With HSE06 on r²SCAN geometries, we obtain for a Ga atom (bonded to 4 O; 2.25 Å from the defect) at interstitial H (charge -1; as a hydroxyl; nearest metals Ga at 2.3 Å, Zn at 2.4 Å, Zn at 2.5 Å, Ga at 2.6 Å and In at 2.8 Å) in amorphous In-Ga-Zn oxide (In:Ga:Zn = 1:1:2) (remark: such values missed their lab check; a learned potential made the glass; metals trap two of the electrons, and in HSE06 such forms are almost never as stable as charge +1; includes a lasting rearrangement of the glass) a quadrupole coupling C_Q of ⁷¹Ga of -18.4 MHz.

Calculations on O in place of one Ti atom 4.0 Å below the Al-terminated Al3Ti(110) surface (O relaxes off the site) with BEEF-vdW on rescaled rev-vdW-DF2 geometries (remark: the same calculation in rev-vdW-DF2 missed its lab check on pure metals) yield a substitution energy (O taken from gaseous H2O minus H2, Ti returned to solid Ti) of 1.52 eV.

With DFT-r2SCAN, we obtain for H at an interstitial site near the interface between (001)-oriented silicon and its SiO2 overlayer in model 2 (d = 0.4 Å into Si from interface 2, 2-fold Si coordination for q = +1, 1-fold for q = -1) (remark: one site in one model; its depth differs with its charge; the same calculation in HSE06 missed its lab check) a transition level above valence band of Si (+1/-1) of 0.57 eV.

Calculations on self-trapped holes (a peroxide at charge +2) in amorphous In-Ga-Zn oxide (In:Ga:Zn = 4:1:1) (on atoms within a few Å of an O site at the top of the valence band, originally bonded to Zn at 2.01 Å, Zn at 2.02 Å, In at 2.13 Å, In at 2.27 Å) with DD-PBE0 (remark: a learned potential made the glass; not checked against measurements, and a related check on crystals missed; a single hole may be bound too weakly; one site in one model) yield an effective correlation energy U of -1.06 eV.

Calculations on one CO molecule in low-k organosilicate glass (SiCOH) with a 2:3 CH3:Si ratio (Si27C18O45H54 supercell) with r²SCAN+rVV10 (remark: not checked against measurements; the glass is a bond-switching model; in some cells a lower path may be missing, or the top is approximate, as no saddle converged, or one of the path's saddles is unconfirmed, so the barrier may be too low) yield a barrier to permeation (highest point of the easiest path through the glass, relative to the free gas, median over 5 cells) of 0.13 eV, a barrier to permeation with zero-point energy (highest point of the easiest path through the glass, relative to the free gas, median over 5 cells) of 0.16 eV, a barrier to diffusion (highest point of the easiest path through the glass, relative to the lowest site, median over 5 cells) of 0.40 eV and a barrier to diffusion with zero-point energy (highest point of the easiest path through the glass, relative to the lowest site, median over 5 cells) of 0.40 eV.

With DFT-PBEsol, we obtain for indium-doped wurtzite Al0.75Sc0.25N (2.08% of cation sites) (fully relaxed, single Al35Sc12InN48 SQS, single domain) (remark: not checked against measurements) an elastic constant C11 of 308 GPa, an elastic constant C12 of 143 GPa, an elastic constant C13 of 127 GPa, an elastic constant C33 of 229 GPa and an elastic constant C44 of 96 GPa.

With CCSD(T)//ωB97X-D3(BJ), we obtain for the dissociation of ReOF into ReO and F in the gas phase (remark: not checked against measurements; some of this molecule's thresholds have a large triples correction; a ground state's spin is unsure; lacks the spin-orbit correction) a bond dissociation energy at 0 K of 5.80 eV.

Calculations on N at the coincidence interface of Ir(111) with bcc Ta(110) (one solute atom per 0.77 nm², matched at 6:5 surface cells, rotated by 19.5°, Ta strained by 0.8% and -1.3%) with DFT-PBEsol (remark: the same calculation in r2SCAN missed its lab check; an idealized interface, with no sites tried inside the Ta; the conductor would break within itself first) yield a Rice-Wang change in the work of separation per solute atom (negative if embrittling) (solute on the Ta fracture surface) of -1.03 eV.

Calculations on a Zn atom (bonded to 4 O; 2.10 Å from the defect) at interstitial H (charge -1; as a hydroxyl; nearest metals Zn at 2.1 Å, Ga at 2.4 Å, In at 2.5 Å, Zn at 2.6 Å and Zn at 2.7 Å) in InGaZnO4 with an amorphous structure with LAK on r²SCAN geometries (remark: such values missed their lab check; a learned potential made the glass; metals trap two of the electrons, and in HSE06 such forms are almost never as stable as charge +1; includes a lasting rearrangement of the glass) yield a quadrupole coupling C_Q of ⁶⁷Zn of 21.4 MHz.

With r²SCAN+rVV10, we obtain for PH3 on the (001) face of fluorinated monoclinic HfO2 with 7.6 bridging F/nm² (not dissociated, surface concentration 0.95E14 cm-2) (remark: one of several forms of this termination; the surface is metastable, as it has a lower form) a deformation energy of the surface of 0.16 eV, a deformation energy of the adsorbate of 0.07 eV, an interaction energy of the deformed adsorbate and surface of -1.10 eV, a nonlocal dispersion term of the adsorption energy of -0.20 eV, a zero-point energy change on adsorption of 0.08 eV and a highest harmonic wavenumber of the adsorbate of 2477 cm-1.

With transition-state theory with Eckart tunneling on PBE0-D3(BJ)//ωB97X-D3(BJ), we obtain for the bimolecular gas-phase abstraction step H + WF6 → WF5 + HF (remark: not checked against measurements; strong spin-orbit coupling is left out) a log10 of the rate constant in cm³ molecule⁻¹ s⁻¹ (100 °C, high-pressure limit) of -15.7, a log10 of the rate constant in cm³ molecule⁻¹ s⁻¹ (200 °C, high-pressure limit) of -14.7, a log10 of the rate constant in cm³ molecule⁻¹ s⁻¹ (300 °C, high-pressure limit) of -13.9 and a log10 of the rate constant in cm³ molecule⁻¹ s⁻¹ (400 °C, high-pressure limit) of -13.3.

With r²SCAN+rVV10, we obtain for P42/nmc tetragonal HfO2, Nd on 6.25% of cation sites, compensating O vacancies on 1.56% of O sites (lattice-matched to the polar phase's (111) plane under 0% biaxial strain, own minimum-energy orientation, cation disorder from a single Hf30Nd2O63 SQS) (remark: the tetragonal cell is distorted, and is tetragonal only on average) a mean Born effective charge of Nd of 4.12 e, a mean Born effective charge of Hf of 5.21 e and a mean Born effective charge of O of -2.61 e.

With DFT-r2SCAN, we obtain for an O atom (bonded to 1 In and 3 Zn; 3.57 Å from the defect) at an O vacancy (charge 0; the missing O was bonded to 2 In and 2 Zn; nearest metals In at 1.4 Å, Zn at 2.2 Å, Zn at 2.6 Å, Zn at 2.6 Å and In at 2.7 Å) in amorphous indium gallium zinc oxide with an atomic ratio of In:Ga:Zn = 5:1:6 (remark: such values missed their lab check; a learned potential made the glass) a quadrupole coupling C_Q of ¹⁷O of -2.51 MHz and a field-gradient asymmetry η of 0.65.

Calculations on an O atom (bonded to 2 Ga and 1 Zn at 1.87 to 1.91 Å) in amorphous indium gallium zinc oxide with an atomic ratio of In:Ga:Zn = 1:2:1 (defect-free, melt-quenched sample 2) with r²SCAN with semicore states (remark: such values missed their lab check; a learned potential made the glass) yield a quadrupole coupling C_Q of ¹⁷O of 5.31 MHz.

With ωB97M-V//r²SCAN+rVV10, we obtain for neopentane adsorbed on α-cristobalite SiO2(101) with 4.9 single silanols per nm² (not dissociated, surface concentration 0.61E14 cm-2) (remark: the same calculation in r2SCAN+rVV10 missed its lab check) an adsorption energy (negative if bound) of -0.36 eV.

Calculations on the hydrogen–silicon complex (H_i–Si_N) in β-Si3N4 in P63/m, No. 176 (charge -1, spin 1/2, on the N site with 3 Si at a mean 1.74 Å, about C1 symmetry, nucleus: Si with 3 N at 1.71 to 1.79 Å and 1 Si at 2.14 Å, 2.14 Å from the atom with the most spin) with DD-PBE0 on HSE06 geometries (remark: this charge is never the stable one) yield a net spin on the atom (in its Voronoi cell) of 0.030 electrons.

With r²SCAN+rVV10, we obtain for the Co_5 cluster on a 1T-PtSe2 monolayer (remark: this method missed its lab check; reactions weren't searched for, so a lower one may exist) an energy of a form that breaks surface bonds, relative to the lowest intact form of -6.11 eV.

Calculations on titanium-site tungsten (WTi) in rutile TiO2 in P42/mnm, No. 136 (atoms exchanged with reservoirs of the pure elements) with DFT-HSE06 (remark: a hybrid suits this metal reservoir poorly; not checked against measurements) yield a formation energy with Fermi level in mid gap of 1.54 eV, a most stable charge with Fermi level in mid gap of 2 e, a formation energy with Fermi level at valence band top (charge +2) of -1.86 eV, a formation energy with Fermi level at valence band top (charge +1) of 1.13 eV and a formation energy with Fermi level at valence band top (charge 0) of 4.36 eV.

Calculations on an In atom (neighbours O at 2.19, 2.20, 2.24, 2.24 and 2.24 Å; H at 1.85 Å; nearest metal In at 3.28 Å; 1.85 Å from the defect) at interstitial H (charge -1; as H on metal; nearest metals In at 1.9 Å, In at 2.3 Å, In at 2.9 Å, Ga at 3.1 Å and Ga at 3.4 Å) in amorphous In-Ga-Zn oxide (In:Ga:Zn = 10:1:1) with HSE06 on r²SCAN geometries (remark: such values missed their lab check, which had only other elements; a learned potential made the glass; usually not the lowest form at this charge) yield a quadrupole coupling C_Q of ¹¹⁵In of 245 MHz and a field-gradient asymmetry η of 0.79.

Calculations on HCl adsorbed on Si-terminated C54-TiSi2(111) precovered with 10.3 Cl per nm² (1.36 nm² cell) with r²SCAN+rVV10//rev-vdW-DF2 (remark: the same calculation in rev-vdW-DF2 missed its lab check on clean surfaces; the surface itself rearranges; the layer rearranges into a lower form than its reference; an adsorbed state may be short-lived; the layer has a lower arrangement that the search missed; may include a further rebuilding of the surface) yield an adsorption energy (negative if bound) of -0.22 eV and a change in adsorption energy from the clean surface (positive if weaker) of 0.01 eV.

Calculations on the loss of PF3 from CuCl(PF3) to give CuCl in the gas phase with PBE0-D3(BJ)//ωB97X-D3(BJ) (remark: not checked against measurements) yield a bond dissociation energy at 0 K of 1.61 eV.

Calculations on an isolated pair of neutral Ca and Ga atoms (lowest electronic state found, relative to the separate atoms) with scalar-relativistic ωB97M-V (remark: not checked against measurements) yield an interaction energy (0.5 Å apart) of 1149.0 eV, an interaction energy (0.6 Å apart) of 614.6 eV, an interaction energy (0.7 Å apart) of 358.8 eV, an interaction energy (0.8 Å apart) of 225.5 eV, an interaction energy (0.9 Å apart) of 148.2 eV and an interaction energy (1 Å apart) of 99.06 eV.

Calculations on one impact of a neutral 5 eV Cl atom on bare Mo(110) (incident along the normal, aimed at a point 0.1 Å from the highest Mo atom, on a line that passes 0.10 Å from Mo at the top and 1.47 Å from Mo 2.1 Å below the top, slab at 0 K, depths below the host's highest atom, negative above it) with r²SCAN molecular dynamics (remark: one trajectory, not a mean) yield a distance from the projectile to its nearest atom (at 69.9 fs) of 3.83 Å and a distance from the projectile to its nearest atom (at 89.8 fs) of 4.31 Å.

With ωB97M-V//r²SCAN+rVV10, we obtain for the etch reaction ZrF4(s) + PMe3(g) → ZrF4(PMe3)(g) of solid ZrF4 in C2/c (remark: only r2SCAN+rVV10 has a lab check's verdict) an overall reaction energy per atom removed of 1.76 eV.

Calculations on the reaction BuSH → SH* + C4H9* (BuSH = butanethiol) on bare copper(100) (1.01 nm² supercell, gas pressure 10 Pa) with transition-state theory on rev-vdW-DF2//r²SCAN+rVV10 (remark: this method missed its lab check on sticking probabilities; with estimated vibrations) yield a log10 of the rate constant of the reaction from the adsorbed state in s⁻¹ (250 °C) of 4.3.

Calculations on TiO2:Ga,Mo (α-PbO2 type, 2 Ga_Ti + 1 Mo_Ti per 8 f.u.) (lowest-energy config. found, stress σ = 0, s.g. C2) with r²SCAN+rVV10 (remark: not checked against measurements; the α-PbO2-type cell's phonons weren't tested) yield a mean bond length of Ti of 1.926 Å, an effective coordination number of Ti of 5.2, a mean bond length of Mo of 1.867 Å, an effective coordination number of Mo of 5, a mean bond length of Ga of 1.974 Å and an effective coordination number of Ga of 5.8.

Calculations on the reaction Si(CH3)2* → SiCH3* + CH3* on Co(0001) with harmonic transition-state theory on rev-vdW-DF2 (remark: this method missed its lab check on barriers) yield a log10 of the forward rate constant in s⁻¹ (200 °C) of 7.5, a log10 of the forward rate constant in s⁻¹ (300 °C) of 8.4, a log10 of the forward rate constant in s⁻¹ (400 °C) of 9.0 and a log10 of the backward rate constant in s⁻¹ (300 °C, per site at unit coverages) of 6.5.

With DFT-PBEsol, we obtain for Ta(110) with 25% of its top-layer atoms replaced by Zn (remark: the added element's arrangement is assumed) a work function of 4.5 eV.

With RPBE ΔSCF on r²SCAN+rVV10 geometries, we obtain for an O atom (in MoO2; bonded to Mo, and to Ti of the surface; one of 2 alike) of the adsorbed product of the step MoO2Cl* → MoO2* + Cl* (earlier: MoO2Cl2 dissociates at its bond to Cl) on bare, unpassivated (100) TiN (surface coverage 0.86 nm⁻²) (remark: its lab check passed, but had no case like this; the product may have lower forms) a core-level O 1s binding energy (from the Fermi level, calibrated to one measured line) of 529.70 eV.

With r²SCAN+rVV10//rev-vdW-DF2, we obtain for ligand loss from Ru(acac)(CH3C(O)CHC(CH2)O)* to give Ru(acac)* and CH3C(O)CHC(CH2)O* on Ru(10-15) (acac: acetylacetonate) (remark: this method puts whole depositions too far uphill) a reaction energy (each species adsorbed separately) of -0.17 eV.

Calculations on Si-O hydrolysis of Si(OH)3-OHf(OH)3 (Hf silicate cluster) aided by H3PO4(aq) (3 additional explicit water molecules, 1 M etchant, associative mechanism) with ωB97M-V/SMD//B3LYP-D4 (remark: this method missed its lab check; the metal has fewer neighbors than in many solids, so may react far more easily than its film; the metal may hold too few waters; forms with a further bridge, which can be much lower, were left out) yield a gas-phase electronic part of the Gibbs energy barrier at 25 °C of 139.5 kJ/mol, a continuum solvation part of the Gibbs energy barrier at 25 °C of -46.7 kJ/mol, a zero-point part of the Gibbs energy barrier at 25 °C of -12.2 kJ/mol, a thermal enthalpy part of the Gibbs energy barrier at 25 °C of -6.3 kJ/mol and an entropic (-TΔS) part of the Gibbs energy barrier at 25 °C of 12.2 kJ/mol.

With scalar-relativistic r²SCAN, we obtain for the Ni–Tc pair (neutral atoms, isolated) (sign convention: + for a positive Tc end, state: lowest found) a dipole moment (0.3 Å apart) of 0.05 D, a dipole moment (0.35 Å apart) of 0.62 D, a dipole moment (0.4 Å apart) of 1.35 D, a dipole moment (0.45 Å apart) of 1.45 D, a dipole moment (0.5 Å apart) of 2.01 D and a dipole moment (0.6 Å apart) of 2.73 D.